Calculated properties

[r²SCAN+rVV10] orthorhombic copper gallium phosphide CuGaP (Imm2): volume per atom = 17.0 Å^3/atom